monoclinic HfO2 (space group P21/c), C on O's site next to Nb on Hf's site, charge -2, spin 1/2, on the O site with 4 Hf at a mean 2.20 Å, about C1 symmetry, nucleus: Hf with 7 O at 2.05 to 2.27 Å, 3.43 Å from the atom with the most spin; HSE06 (remark: hardly checked against measurements for such a metal; the isotropic part lacks core polarization); A_iso(¹⁷⁷Hf) 9.90 MHz; ¹⁷⁷Hf anisotropic hyperfine parameter b (A∥ = a + 2b) -0.22 MHz
HfZrO4 (space group Pc), Y on Hf's site, polar orthorhombic phase, Hf and Zr in alternate (001) planes, charge +1, spin 1, about C1 symmetry, nucleus: Hf with 7 O at 2.01 to 2.20 Å, 2.2 Å from the atom with the most spin; r2SCAN on HSE06 geometries (remark: a lower, rearranged state exists; the defect's images may have set the spin's place; the isotropic part lacks core polarization); A_iso(¹⁷⁷Hf) -13.8 MHz; ¹⁷⁷Hf anisotropic hyperfine parameter b (A∥ = a + 2b) -0.34 MHz
hafnon (HfSiO₄), P_Si–Al_Si center, charge +1, spin 1/2, about Cs symmetry, nucleus: Hf with 8 O at 2.10 to 2.33 Å, 2.33 Å from the atom with the most spin; PBEsol on HSE06 geometries (remark: the isotropic part lacks core polarization); A_iso(¹⁷⁷Hf) -7.91 MHz; ¹⁷⁷Hf anisotropic hyperfine parameter b (A∥ = a + 2b) -0.37 MHz